Calculated properties

Calculations on (Ca, Hf)-codoped w-AlN with Ca on 8.33% and Hf on 8.33% of cation sites (cell relaxed to zero stress, single Al$_{40}$Ca$_4$Hf$_4$N$_{48}$ SQS, lowest-energy polarization inversion path found with no imposed uniformity, 48 f.u.) with r2SCAN+rVV10 (remark: not checked against measurements) yield a switching barrier of 72.8 meV per formula unit.
With r2SCAN+rVV10, we obtain for wurtzite Al0.75Sc0.25N with Ga on 8.33% of the cation sites ((0001) film at -3% biaxial strain, one quasi-random Al32Sc12Ga4N48 cell, lowest unconstrained path found for polarization reversal in 48 formula units) (remark: not checked against measurements) a switching barrier of 86.9 meV per formula unit.
Calculations on Ti-alloyed polar Pca2₁ ZrO$_2$ with Ti on 6.25% of cation sites ((111) film with ε$_{xx}$ = ε$_{yy}$ = 0% in the film plane, one Zr$_{30}$Ti$_2$O$_{64}$ SQS supercell, all polar units switched together via the tetragonal phase) with r2SCAN+rVV10 (remark: not checked against measurements) yield a switching barrier of 37.0 meV per formula unit, an energy of the reversed state relative to the start, with the dopants left in place of 2.7 meV per formula unit, a spontaneous polarization (half the charge switched along c) of 52.8 μC/cm² and a spontaneous polarization (normal to the film) of 30.8 μC/cm².
With DFT-LDA, we obtain for polar o-Hf$_{0.5}$Zr$_{0.5}$O$_2$ co-doped on the cation sublattice with La (3.12%) and Ta (3.12%) (stress-free, single Hf$_{15}$Zr$_{15}$LaTaO$_{64}$ special quasirandom structure, collective polarization reversal through the nonpolar tetragonal intermediate) (remark: not checked against measurements) a switching barrier of 50.2 meV per formula unit, an energy of the reversed state relative to the start, with the dopants left in place of -3.3 meV per formula unit and a spontaneous polarization (half the charge switched along c) of 55.7 μC/cm².
Calculations on wurtzite Al0.67Sc0.33N with La on 12.5% of the cation sites (stress-free, one quasi-random Al26Sc16La6N48 cell, lowest unconstrained path found for polarization reversal in 48 formula units) with GGA-PBEsol (remark: not checked against measurements) yield a switching barrier of 37.5 meV per formula unit.
Calculations on Hf$_{0.5}$Zr$_{0.5}$O$_2$ (polar orthorhombic Pca2₁) doped with Ga on 6.25% of the cation sublattice and charge-balanced by vacancies on 1.56% of O sites ((111) film with ε$_{xx}$ = ε$_{yy}$ = -1% in the film plane, one Hf$_{15}$Zr$_{15}$Ga$_2$O$_{63}$ SQS supercell, all polar units switched together via the tetragonal phase) with r2SCAN+rVV10 (remark: not checked against measurements; the tetragonal structure is distorted) yield a switching barrier of 43.6 meV per formula unit, an energy of the reversed state relative to the start, with the dopants left in place of 34.3 meV per formula unit, a spontaneous polarization (half the charge switched along c) of 45.5 μC/cm² and a spontaneous polarization (normal to the film) of 26.9 μC/cm².
With HSE06 on r2SCAN+rVV10 geometries, we obtain for polar orthorhombic (Pca21) Hf0.5Zr0.5O2 with La on 6.25% of the cation sites and compensating vacancies on 1.56% of the O sites ((111) film at +1% biaxial strain, one quasi-random Hf15Zr15La2O63 cell, uniform polarization reversal with the polar and spacer layers swapping roles) (remark: not checked against measurements) a switching barrier of 40.5 meV per formula unit.
Calculations on wurtzite Al$_{0.67}$Sc$_{0.33}$N containing 16.7 at.% boron relative to total cations (Al$_{24}$Sc$_{16}$B$_8$N$_{48}$ SQS (one configuration), (0001) film strained biaxially by -2%, homogeneous +P to -P or reverse switching through the layered hexagonal structure) with GGA-PBEsol (remark: not checked against measurements) yield a switching barrier of 264.6 meV per formula unit and an energy of the reversed state relative to the start, with the dopants left in place of 29.9 meV per formula unit.
With HSE06 on r2SCAN+rVV10 geometries, we obtain for polar orthorhombic (space group No. 29, Pca2_1) Hf$_{0.5}$Zr$_{0.5}$O$_2$ containing Mo on 12.5% of cation sites and compensating cation-site vacancies on 6.25% of cation sites (cell relaxed to zero stress, single Zr$_{14}$Hf$_{12}$Mo$_4$O$_{64}$ SQS, lowest-energy polarization inversion path found with no imposed uniformity, 32 f.u.) (remark: not checked against measurements) a switching barrier of 36.2 meV per formula unit.
Calculations on (Mg, V)-codoped w-AlN with Mg on 16.7% and V on 8.33% of cation sites (unstressed, one Al$_{36}$Mg$_8$V$_4$N$_{48}$ SQS, uniform polarity inversion across the flat-layer hexagonal state) with DFT-LDA (remark: not checked against measurements) yield a switching barrier of 113.3 meV per formula unit, an energy of the reversed state relative to the start, with the dopants left in place of 6.6 meV per formula unit and a spontaneous polarization (half the charge switched along c) of 132.0 μC/cm².
With HSE06 on r2SCAN+rVV10 geometries, we obtain for wurtzite AlN containing 2.08 at.% boron relative to total cations (unstressed, one Al$_{47}$BN$_{48}$ SQS, uniform polarity inversion across the flat-layer hexagonal state) (remark: not checked against measurements) a switching barrier of 237.2 meV per formula unit.
With DFT-LDA, we obtain for Sc- and F-doped o-Hf$_{0.5}$Zr$_{0.5}$O$_2$ (Pca2₁), Sc on 6.25% of cation sites and F on 3.12% of anion sites (cell relaxed to zero stress, single Hf$_{15}$Zr$_{15}$Sc$_2$O$_{62}$F$_2$ SQS, lowest-energy polarization inversion path found with no imposed uniformity, 32 f.u.) (remark: not checked against measurements) a switching barrier of 49.1 meV per formula unit.